Calculated properties

the C interstitial at the asymmetric Σ75 (3 -4 0)/(2 -11 10) GB (θ = 52.2°) in CsCl-structured NiAl (108 sites prescreened with a machine-learned potential, this one at rank 56 from the most stable, 0.81 solute atoms per square nanometre) was studied in RPBE (remark: not checked against measurements), where its energy change on segregation from the most stable site in bulk NiAl (negative for binding) equals -0.71 eV.